First-principles data

Calculations on B2 RhAl [Pm-3m] with r2SCAN yield a near-Fermi-level density of states (DOS, window half-width ≈ 0.4 eV) of 0.296 states/eV per atom, a VRH shear modulus G of 113.9 GPa, a Young's modulus (Voigt–Reuss–Hill average) of 290.8 GPa, an elastic tensor component C11 of 355.3 GPa, an elastic tensor component C12 of 146.7 GPa and an elastic tensor component C44 of 120.9 GPa.
Calculations on CoSr₃C₃P₂N [Pm] with HSE06 yield an E_form of -0.28 eV per atom.
With PBEsol, we obtain for CrScO₄ [I4₁/amd] an average volume per atom of 11.5 A^3/atom.
With HISS, we obtain for NiAl₇Pd₆Pt₂La₄ [C2] (closely spaced dopants) a near-Fermi-level density of states (DOS, window half-width ≈ 0.4 eV) of 0.532 states/eV per atom.